DFT results

| Compound | System | Functional | Remark | Result |
|---|---|---|---|---|
| TiN(111) with a complete O monolayer at the would-be N positions and 1/3 ML of H bound to O | surface O atom (bonded to 3 Ti, and to B of the adsorbate; 0.2 Å above the adsorbate-free surface's top heavy atom) beside intact adsorbed BCl3, adsorbed at an areal density of 1.08/nm² | r2SCAN+rVV10 | an idealized termination | bond length d(O-Ti) 2.17 Å; interatomic distance of the O-B bond (substrate to adsorbate) 1.47 Å |
| hydroxylated anatase TiO2(001), with 4.7 terminal OH per nm² | surface O atom (bonded to Ti, and to Si of the adsorbate; accepting an H bond from O; 0.1 Å above the adsorbate-free surface's top heavy atom) beside the adsorbed product of the step O-H* + SiMe3(NMe2) → O-SiMe3* + HNMe2, coverage 0.78 per nm² | r2SCAN+rVV10 | the real surface's full reconstruction is left out; the product may have lower forms | bond length d(O-Ti) 1.82 Å; interatomic distance of the O-Si bond (substrate to adsorbate) 1.69 Å; H···A contact length of the accepted hydrogen bond (D = O) 1.62 Å |